Computed values

| Compound | Symmetry | Case | Method | Remark | Result |
|---|---|---|---|---|---|
| β-Si3N4(0001) surface with 6.0 NH2/nm² and 6.0 NH/nm² | - | reaction N-SiCl3* + NH3 → N-SiCl2(NH2)* + HCl (co-reactant's ligand exchange; following N-H* + SiCl4 → N-SiCl3* + HCl; the grafted Si is bonded to one NH of the surface), 1.50 nm² slab cell | ωB97M-V//r2SCAN+rVV10 with a CCSD(T) cluster correction | not checked against measurements | E_ads before reaction (negative = bound) -0.32 eV; energy change on going from the separated reactants to the separated products 0.25 eV; reaction energy to the adsorbed product state, referenced to the separated reactants, before desorption -0.71 eV; ΔE_des of the gaseous product 0.96 eV |
| InGaZnO4 in a low-density amorphous state at 5.53 g/cm³ | - | Zn atom (bonded to 4 O; to 5 O without the defect; 3.63 Å from the defect) at an O vacancy holding one H (charge +1; as H on metal; the missing O was bonded to 2 In and 1 Ga; nearest metals In at 2.0 Å, In at 2.2 Å, Ga at 2.9 Å, Ga at 3.1 Å and Zn at 3.2 Å) | r2SCAN | such values missed their lab check; a learned potential made the glass | ⁶⁷Zn quadrupolar coupling constant C_Q -20.7 MHz; electric-field-gradient (EFG) asymmetry η 0.58 |
| the gas-phase dissociative ionization e⁻ + B(OH2) → B + H2O⁺ + 2 e⁻ | - | - | B2GP-PLYP-D3(BJ)//ωB97X-D3(BJ) | not checked against measurements; the neutral has a lower form | thermodynamic threshold energy at 0 K 12.65 eV |
| TeI2 + I channel of gas-phase TeI3 dissociation | - | - | r2SCAN-D4//ωB97X-D3(BJ) | not checked against measurements | BDE at 0 K 0.91 eV |
| gaseous W(O)H2⁺ | - | doublet, cation of: dihydridooxotungsten | ωB97X-D3(BJ) | - | Hirshfeld charge on W 1.12 e; Hirshfeld charge on O -0.12 e; Hirshfeld partial charge on each hydrogen atom 0.00 e; Hirshfeld ρs(W) 1.02; Hirshfeld ρs(O) -0.04; spin population (Hirshfeld) of each hydrogen atom 0.01 |
| N2H4(ad) → NH2NH(ad) + H(ad) on Cp/Mo(110) (Cp precoverage 2.3 × 10¹⁴ cm⁻²) | - | simulation cell of 1.75 nm² in the surface plane | rev-vdW-DF2 | the barrier may be too high, as the path starts above the reactants' lowest state | transition-state N–H bond length for the bond being broken 1.27 Å; TS imaginary mode frequency with a frozen slab (absolute value) 1047 1/cm; net Bader charge of the adsorbate at the transition state -0.31 e; ZPE difference between transition state and initial state -0.16 eV |
| the gas-phase dissociative electron attachment e⁻ + SnHI3 → SnHI2⁻ + I | - | - | B2GP-PLYP-D3(BJ)//ωB97X-D3(BJ) | not checked against measurements | thermodynamic threshold energy at 0 K -0.81 eV |
| MoO3(C6H4O2)²⁻ (aq) | - | distorted trigonal bipyramidal, singlet, ligand bound by 2 phenolic O; ligand, in any protonation state: catecholate | ωB97M-V/SMD//B3LYP-D4 with no outer waters | - | Mo partial atomic charge (IAO) 1.82 e; intrinsic atomic orbital charge on the catecholate ligand -1.32 e; avg. O(oxo) IAO charge -0.83 e |
| clean, 2×1-reconstructed (001) face of silicon | - | band of the rock of SiH3 bonded to Ge (2 modes per cell) at the reacting site after the step SiH4(g) → SiH3* + H* (at neighbouring atoms of two dimers in one row (bare Ge and bare Ge)), lateral cell size 2.4 nm² | r2SCAN+rVV10 | the product may have lower forms | intensity-weighted mean harmonic frequency 511 1/cm; harmonic freq. (deuterated, H → D) 381 1/cm |
| polar orthorhombic (Pca21) ZrO2 with Ba on 6.25% of the cation sites and W on 6.25% of the cation sites | - | stress-free, one quasi-random Zr28Ba2W2O64 cell | r2SCAN+rVV10 | not checked against measurements | lattice constant a 5.332 Å; cell parameter b 5.117 Å; c 5.145 Å |
| cubic aluminum | Fm-3m | decohesion at a (111) layer of interstitial nitrogen atoms, nitrogen sheet concentration 3.63/nm², equivalent to 1 in every 4 primitive planar cells, neutral supercell, split at an interlayer distance of 2.30 Å | r2SCAN | - | traction at a rigid opening displacement of 0.25 Å 13.1 GPa; traction at a rigid opening displacement of 0.38 Å 14.4 GPa; traction at a rigid opening displacement of 0.45 Å 14.2 GPa; traction at a rigid opening displacement of 0.65 Å 12.2 GPa; traction at a rigid opening displacement of 0.9 Å 9.09 GPa; traction at a rigid opening displacement of 1.4 Å 4.52 GPa |
| gas-phase reaction InBr3(NMe3) → InBr3 + NMe3 | - | - | PBE0-D3(BJ) | - | d(In-N) to the leaving ligand in the reactant 2.292 Å; summed Wiberg-Mayer bond order to the departing ligand 0.38; relaxed stretching force constant of the bond being broken 103 N/m; total Bader charge of the departing ligand in the reactant complex 0.15 e; De to unrelaxed fragments 168 kJ mol⁻¹ |
| Mo/N-terminated β-Mo2N(001) with an adsorbed layer of (CH3)3CN | - | simulation cell of 1.08 nm² in the surface plane | r2SCAN+rVV10//rev-vdW-DF2 | not checked against measurements; a forced packing, past saturation | average formation energy per adsorbate at a coverage of 4.6 nm⁻², relative to gas-phase CH4, NH3 and H2 2.73 eV; average formation energy per adsorbate at a coverage of 5.6 nm⁻², relative to gas-phase CH4, NH3 and H2 3.57 eV |
| MoSi2 | I4/mmm | Se on Si's site at the stacking fault on (110), with a shift of 1/4[1-11] | PBEsol on r2SCAN geometries | not checked against measurements | E_seg at the site nearest the fault plane, negative for binding 0.483 eV; segregation energy at the lowest-energy site near the fault (negative = bound) 0.067 eV |
| clean (110) surface of tungsten | - | C atom (bonded to 2 H and 2 C) of intact adsorbed EtCOOH, coverage 0.88 × 10¹⁴ cm⁻² | r2SCAN on r2SCAN+rVV10 geometries | - | Bader atomic charge q(C) in the electronic ground state 0.03 e; C Bader charge (core-hole state, incl. hole charge) -1.07 e; screening electrons gained by the adsorbate with the core hole (Bader count, which overstates charge transfer) 0.47 |
| the reaction CH2CC* + O* → CHCC* + OH* on Ru(10-11) | - | - | rev-vdW-DF2 | - | transition-state C–H bond length for the bond being broken 1.41 Å; forming H-O bond distance at the TS 1.28 Å; TS imaginary mode frequency with a frozen slab (absolute value) 1602 1/cm; net Bader charge of the adsorbate at the transition state -1.48 e; ZPE difference between transition state and initial state -0.18 eV |
| amorphous SiO2 with 4.1 OH per 100 Å² of surface | - | reaction O-H* + HfCl4 → O-HfCl3* + HCl at a full inhibitor layer of acetic acid (bound by AcOH + OH* → C2H3O2* + H2O; 3.4 per nm²), 10 Pa gas pressure, 1.45 nm² cell | transition-state theory on r2SCAN+rVV10 | not checked against measurements; one patch of a glass that a learned potential made; the slab has a lower form; with estimated vibrations | log10 of the site-normalized net reaction rate in s⁻¹ at 150 °C, with competing channels neglected -0.9; log10 of the site-normalized net reaction rate in s⁻¹ at 250 °C, with competing channels neglected 1.1; log10 of the site-normalized net reaction rate in s⁻¹ at 350 °C, with competing channels neglected 0.9 |
| transition state of the gas-phase reaction Mo(CO)5 + Si(OH)2(OSiH3)2 → MoH(OSi(OH)(OSiH3)2)(CO)5 | - | singlet path; second reactant: a molecular model of a geminal silanol; surface modeled: silica | ωB97X-D3(BJ) | - | imag. freq. (abs. value) 1198 1/cm; carbon–hydrogen interatomic distance for the additional bond joining the reactants 1.64 Å; C-H MBO (additional reactant–reactant bond) 0.22; total Hirshfeld charge of the reactant 1 fragment 0.27 e |
| amorphous 5:1:3 indium-gallium-zinc oxide | - | In atom (bonded to 6 O at 2.05 to 2.46 Å), melt-quench model no. 4, without defects | HSE06 on r2SCAN geometries | such values missed their lab check, which had only other elements; a learned potential made the glass | ¹¹⁵In C_Q 172 MHz |
| cubic Mo3Al | Pm-3n | random distribution of molybdenum vacancies, Mo-site fraction 8%, overall site fraction 6.2/100 | r2SCAN on PBEsol geometries | - | approx. Al share of PDOS(EF) 1 %; approx. Mo share of PDOS(EF) 99 % |
| (11-20) slab in vacuum with 10 cation layers cleaved from bulk wurtzite AlN (space group P6_3mc) | - | H2O uptake: 4 per 27 Å² per face | one-shot HSE06 on r2SCAN+rVV10 orbitals and geometries | this method missed its lab check; some molecules are loosely bound and turn easily; sensitive to the arrangement of H; the k-mesh can miss a band edge | ionization energy (IE) from the bulk VBM to the mean vacuum level of the two faces 7.70 eV |
| an isolated pair of neutral B and Se atoms | - | lowest electronic state found, classical scattering by the repulsive part of the potential, by centre-of-mass energy | scalar-relativistic LDA | not checked against measurements | σMT(E = 100 eV) 2.20 Å²; σMT(E = 300 eV) 1.18 Å²; σMT(E = 1000 eV) 0.531 Å²; σMT(E = 3000 eV) 0.213 Å² |
| Ti adatom on Al-terminated Cmmm Al2Ti(001) | - | most stable ideal termination, axes chosen so that a < b | RPBE | not checked against measurements; its lowest form is Ti on Al's site plus Al adatom; uses lower magnetic states in which it wasn't relaxed; this ideal face wouldn't be stable in equilibrium | effective formation energy at 300 °C relative to the stoichiometric bulk crystal 0.68 eV |
| pseudomorphic Mg on Nb(100) | - | - | r2SCAN+rVV10 | - | biaxial misfit strain relative to fcc (100) at equal atomic volume (tensile positive) 4.0 % |